Computed values

rev-vdW-DF2 run on a 6-atom Re cluster on monolayer MoS2, lowest form found, unreacted with the surface (remark: the same calculation in r2SCAN+rVV10 missed its lab check; rests on an intact structure that is metastable against reacting with the surface) finished: energy to split into adsorbed clusters of 3 and 3 atoms = 5.40 eV